brannerite CdV$_{2}$O$_{6}$, hole transport
functional: HSE06+SOC
thermoelectric power at 900 K and a carrier density of 1e+18 cm⁻³: 766 μV/K
thermoelectric power at 900 K and a carrier density of 1e+19 cm⁻³: 567 μV/K
thermoelectric power at 900 K and a carrier density of 1e+20 cm⁻³: 370 μV/K
thermoelectric power at 900 K and a carrier density of 1e+21 cm⁻³: 184 μV/K

CaPdTeO$_{6}$ (No. 163), 600 K
functional: r²SCAN
phonon frequency below which 50% of the heat is carried for a grain size of 100 nm: 101 cm^-1
phonon frequency below which 90% of the heat is carried for a grain size of 100 nm: 221 cm^-1

GaAl$_{3}$O$_{6}$ (No. 2)
functional: r²SCAN
Raman shift of the strongest line: 821 cm^-1
percent of the area under the Raman spectrum due to the strongest band: 23
scattering efficiency of the strongest Raman-active phonon: 19 ×10⁻⁹ per cm per sr
combined scattering efficiency of all Raman-active modes: 80 ×10⁻⁹ per cm per sr
average electronic dielectric constant: 3.15

SrAl$_{2}$(P$_{2}$O$_{7}$)$_{2}$ (No. 2), hole transport
functional: r²SCAN+SOC
remark: The holes are so heavy that they may hop rather than move in bands, which the calculation assumes
thermoelectric power at 300 K and a carrier density of 1e+18 cm⁻³: 733 μV/K
thermoelectric power at 300 K and a carrier density of 1e+19 cm⁻³: 534 μV/K
thermoelectric power at 300 K and a carrier density of 1e+20 cm⁻³: 336 μV/K
thermoelectric power at 300 K and a carrier density of 1e+21 cm⁻³: 143 μV/K

LaTiSbO$_{6}$ (No. 149), conduction electrons
functional: r²SCAN+SOC
thermoelectric power at 900 K and a carrier density of 1e+18 cm⁻³: -681 μV/K
thermoelectric power at 900 K and a carrier density of 1e+19 cm⁻³: -483 μV/K
thermoelectric power at 900 K and a carrier density of 1e+20 cm⁻³: -288 μV/K
thermoelectric power at 900 K and a carrier density of 1e+21 cm⁻³: -111 μV/K

LuCuO$_{3}$ (No. 62), 600 K
functional: r²SCAN
wavenumber below which vibrational modes carry 50% of the heat current: 67 cm^-1
wavenumber below which vibrational modes carry 90% of the heat current: 323 cm^-1

TaFeRuAl (No. 216)
functional: r²SCAN
remark: without LO-TO splitting
highest Γ-point phonon frequency: 325 cm^-1

layered perovskite Li$_{2}$SrTa$_{2}$O$_{7}$ (No. 139)
functional: r²SCAN
α$_{e}$: 2.34
electron-polaron binding energy E$_{b}$: 187 meV
polaron mass for electrons: 1.0 m_e
average ħω_LO: 78 meV

sodium yttrium pyrophosphate (P2_1)
functional: r²SCAN
root-mean-square displacement of Na along one axis at 298 K: 0.136 Å
root-mean-square displacement of Y along one axis at 298 K: 0.091 Å
root-mean-square displacement of P along one axis at 298 K: 0.089 Å
root-mean-square displacement of O along one axis at 298 K: 0.122 Å

CuMnTe$_{4}$O$_{10}$ (No. 133)
functional: r²SCAN+U
remark: without LO-TO splitting
highest Γ-point phonon frequency: 765 cm^-1

Rb2HgSnTe4 (I-42m), electrons
functional: r²SCAN+SOC
remark: The undoped crystal's own electrons and holes change the coefficient by 10 μV/K or more up to 10¹⁸ per cm³ at 900 K, and the second set's often at heavier doping and lower temperature too. Those values hang on the gap, and on giving electrons and holes the same relaxation time. r2SCAN usually makes a gap too narrow. HSE06 gives these bands a gap of 1.00 eV
maximum power factor per unit relaxation time (PF/τ) for Seebeck magnitudes ≥ 100 μV/K at 300 K: 2.2 ×10¹⁰ W/(m K² s)
maximum power factor per unit relaxation time (PF/τ) for Seebeck magnitudes ≥ 100 μV/K at 600 K: 6.0 ×10¹⁰ W/(m K² s)
maximum power factor per unit relaxation time (PF/τ) for Seebeck magnitudes ≥ 100 μV/K at 900 K: 24 ×10¹⁰ W/(m K² s)

Ba2SiSe4 (P21/m), at 300 K
functional: r²SCAN+rVV10
median MFP of heat-carrying phonons: 14 nm
v$_{median}$ of heat-carrying phonons: 1.7 km s⁻¹
median relaxation time τ of the heat carriers: 7.3 ps

LiZn(SO4)F (Pnma)
functional: r²SCAN
phonon free energy at 50 K: 82 meV/atom
phonon free energy at 100 K: 80 meV/atom
phonon free energy at 200 K: 71 meV/atom
phonon free energy at 298 K: 55 meV/atom
phonon free energy at 600 K: -27 meV/atom
phonon free energy at 1000 K: -189 meV/atom

BiAsTeSe2 (R3m)
functional: r²SCAN+rVV10
remark: without LO-TO splitting
highest Γ-point phonon frequency: 210 cm^-1

ZnO (No. 160), 300 K
functional: r²SCAN
median MFP of heat-carrying phonons: 110 nm
v$_{median}$ of heat-carrying phonons: 2.8 km s⁻¹
median relaxation time τ of the heat carriers: 40 ps

InAlO3 (R-3), electrons
functional: HSE06+SOC
maximum power factor divided by relaxation time at 300 K: 2.3 ×10¹⁰ W/(m K² s)
maximum power factor divided by relaxation time at 600 K: 6.3 ×10¹⁰ W/(m K² s)
maximum power factor divided by relaxation time at 900 K: 11 ×10¹⁰ W/(m K² s)